{"formula": "Ca3Se2Te", "sg": "P-3m1", "xc": "SOGGA", "energy of formation [eV per atom]": -1.84}
{"formula": "cubic FeCo2Si", "sg": "Fm-3m, No. 225", "case": "+2.25% biaxial strain parallel to (001), zero out-of-plane strain", "xc": "PET-OMat-S (machine-learned potential)", "lowest optical phonon at the zone centre (negative if imaginary) [cm⁻¹]": 190.9}
{"formula": "monoclinic ordered MoSSe0.5Te0.5", "sg": "Cm, No. 8", "case": "+2% biaxial strain parallel to (100), zero out-of-plane strain", "xc": "HSE06+D3(BJ)", "remark": "without LO-TO splitting", "top optical phonon [cm⁻¹]": 450}
{"formula": "tetragonal NaCsTe", "sg": "P4/nmm, No. 129", "xc": "PET-MAD-S 1.6 (machine-learned potential)", "highest zone-centre vibration of the computed cell [cm⁻¹]": 179.9}